[ωB97M-V//ωB97X-D3(BJ)] the gas-phase dissociation TeMe2 → TeMe + CH3 (remark: not checked against measurements): BDE at 0 K = 2.19 eV
[HSE06 on r2SCAN geometries] AlN in P63mc, #186, N PKA, wurtzite phase, 20.6 eV PKA bonded to 4 Al, 192 atoms, T = 0 K, launched ~3° off [11-20] and 38° off the vector to a bonded neighbor, aimed to miss the N atom 3.1 Å ahead by 0.2 Å, one MD run (remark: not checked against measurements): stored energy of the relaxed damage = 9.02 eV
[r2SCAN+rVV10] (2×1)-reconstructed Si(100) surface with each dimer atom capped by a single H, band of the symmetric B-Cl stretch of Cl bonded to B (mixed with the motion of the slab's own bonds; Si-B stretch of B bonded to two Cl and Si; one mode per cell) at the reacting site after the step Si-H* + BCl3 → Si-BCl2* + HCl, 1.2 nm² surface cell (remark: the product may have lower forms; less sure, as it couples to atoms that were held): harm. freq. = 443 cm-1
[ωB97M-V//ωB97X-D3(BJ)] the gas-phase ion-pair formation e⁻ + CH2FO → CH2F⁺ + O⁻ + e⁻, parent molecule: fluoromethoxy radical (remark: not checked against measurements): thermodynamic energy threshold E_thr at 0 K = 11.91 eV
[r2SCAN meta-GGA] Al substituting for Ni at the coincidence interface of NiAl(110) with bcc Ta(110), one antisite atom in 0.70 nm², cells matched 2:3 at the surfaces, in-plane twist 0°, Ta strains 0.1% and 0.1% (remark: not checked against measurements; an idealized interface, with no sites tried inside the Ta): ΔE_seg for the lowest-energy segregation site, bulk NiAl substitutional reference (negative = attractive) = -0.43 eV
[B2GP-PLYP-D3(BJ)//ωB97X-D3(BJ)] gas-phase dissociative electron attachment e⁻ + PMe2(NHMe) → PMe(NHMe)⁻ + CH3 (remark: not checked against measurements): thermodynamic energy threshold E_thr at 0 K = 2.51 eV
[optB88-vdW//rev-vdW-DF2] reaction Ni(iPr-dad)* → Ni(CH3CH(CH3)NCHCNCH(CH3)CH3)* + H* on Si-terminated NiSi2(111), iPr-dad: 1,4-diisopropyl-1,4-diazabutadiene (remark: the same calculation in rev-vdW-DF2 missed its lab check): forward barrier Ea,fwd, referenced to the adsorbed reactant = 1.10 eV
[DFT-LDA] perovskite SrHfO3 with 1 La for Sr and 1 N for O in 8 formula units, lowest arrangement found, stress-free, space group Pm, pseudocubic axes a ≤ b ≤ c, single domain at 0 K and fixed strain (remark: the same calculation in r2SCAN+rVV10 missed its lab check): average total (electronic + ionic) dielectric constant = 30.0, εa(0) = 29.5, static dielectric constant along b = 29.0, static relative permittivity along the c axis = 31.5
[rev-vdW-DF2//r2SCAN+rVV10] a-Al2O3 (7.2 OH/nm²), reaction O-H* + Mo(NtBu)2(NMe2)2 → O-Mo(NtBu)2(NMe2)* + HNMe2 (Mo(NtBu)2(NMe2)2 = bis(tert-butylimido)bis(dimethylamido)molybdenum) at a full inhibitor layer of ethanol (bound by EtOH + OH* → C2H5O* + H2O; 5.4 per nm²), surface cell area 1.11 nm² (remark: not checked against measurements; a surface atom is drawn up, over an unknown barrier; an unconfirmed saddle; one patch of a glass that a learned potential made; the slab has a lower form): ETS relative to the separated reactants = 2.03 eV, ΔE‡ shift of the TS level by the inhibitor (inhibited − uninhibited, best site on each) = 2.92 eV
[harmonic transition-state theory on rev-vdW-DF2] Co(CH2CCH2)_ads → Co_ads + CH2CCH2_ads on cobalt (0001) (remark: this method missed its lab check on barriers; the program warned about an electronic state): log10 kf(200 °C) in s⁻¹ = 8.1, log10 kf(300 °C) in s⁻¹ = 9.0, log10 kf(400 °C) in s⁻¹ = 9.6, log10 kb (s⁻¹ per site, unit coverages) at 300 °C = 10.7
[rev-vdW-DF2] dissociation step *CHOH → *CH + *OH on the (110) facet of NiAl terminated by both Al and Ni (remark: this method missed its lab check): forward barrier Ea,fwd, referenced to the adsorbed reactant = 0.25 eV
[PBEsol ΔSCF on r2SCAN+rVV10 geometries] TiN(111) with a mixed O/OH termination (O:OH = 2:1) filling all sites of the next N layer, surface O atom (bonded to 3 Ti; accepting an H bond from F; 0.1 Å below the adsorbate-free surface's top heavy atom; one of 2 alike) beside reacted hexafluorobutadiene (split into C4HF5 (with H from the slab, with no bond to the surface) and HF (with H from the slab, with no bond to the surface)), at a coverage of 1.08/nm² (remark: its lab check passed, but had no case like this; an idealized termination; other products may be lower): BE(O 1s) relative to the Fermi edge with single-line experimental calibration = 530.29 eV
[PBEsol on r2SCAN geometries] BeTe in F-43m, #216, extrinsic stacking fault (ESF) on (111) (remark: not checked against measurements): fault energy per unit area = 10.9 mJ/m²
[scalar-relativistic CCSD(T)] two-atom system of uncharged I and W in free space, for the lowest-energy unrestricted determinant found (remark: unlike r2SCAN's): Nα − Nβ at R = 1.8 Å = 3
[one-shot HSE06 on r2SCAN+rVV10 orbitals and geometries] vacuum-separated HfO2 (111) slab containing 4 cation planes and constructed from the non-centrosymmetric orthorhombic structure (space group Pca2_1), polarized along c, with F⁻ adsorbates on the positive surface and fluorine substituted for oxygen on the negative, each at a coverage of 1 per 45 Å² (remark: this method missed its lab check; the k-mesh can miss a band edge): ionization energy from the bulk VBM at the positive polar surface = 8.68 eV, bulk-based ionization potential (IP) of the negative polar face = 8.09 eV
[DD-PBE0 on HSE06 geometries] anatase TiO2 in I41/amd, Al on Ti's site next to a vacancy of O, charge +2, spin 1/2, about C1 symmetry, nucleus: Ti with 6 O at 1.82 to 2.11 Å, 2.11 Å from the atom with the most spin (remark: the defect's images may have set the spin's place): isotropic hyperfine parameter a for ⁴⁷Ti = 2.50 MHz, anisotropic HFCC b(⁴⁷Ti) in A∥ = A_iso + 2b = -0.16 MHz, nuclear quadrupole coupling constant CQ of ⁴⁷Ti = 19.4 MHz, spin density integrated over the atom's Voronoi cell = -0.020 electrons